Simulation summary

TaRuP (space group F-43m) was studied in DFT (r2SCAN), where its hole mass in the heaviest direction equals 0.65 mₑ, its holes' distance to the next band at their edge equals 0.00 eV, its holes' least distance to the next band, among the states near their edge equals 0.00 eV and its distance from the holes' edge to the other spin's equals 0.00 eV. Zn2InOF5 (space group P21) was studied in r²SCAN+rVV10 (remark: or more), where its hole mass in the heaviest direction equals 50 mₑ. Within r²SCAN+rVV10, MgGa2SiAs4 (space group I-4) is found to have a hole mass in the heaviest direction of 0.51 mₑ, a holes' distance to the next band at their edge of 0.00 eV, a holes' least distance to the next band, among the states near their edge of 0.00 eV and a distance from the holes' edge to the other spin's of 0.00 eV. KNbS2 (space group P63/mmc) was studied in r²SCAN+rVV10, where its hole mass in the heaviest direction equals 0.67 mₑ, its holes' distance to the next band at their edge equals 0.78 eV, its holes' least distance to the next band, among the states near their edge equals 0.55 eV and its distance from the holes' edge to the other spin's equals 0.00 eV. Zn4In2As3I5 (space group Pmm2) was studied in DFT (r2SCAN) (remark: or more), where its hole mass in the heaviest direction equals 50 mₑ. AgZnInF6 (space group R3) was studied in r²SCAN+rVV10 (remark: or more), where its hole mass in the heaviest direction equals 50 mₑ. Within r²SCAN+rVV10, Y2Sn2O5S2 (space group I4/mmm) (remark: or more) is found to have a hole mass in the heaviest direction of 50 mₑ. Within DFT (r2SCAN), BaY4Si3O13 (space group P63) (remark: or more) is found to have a hole mass in the heaviest direction of 50 mₑ.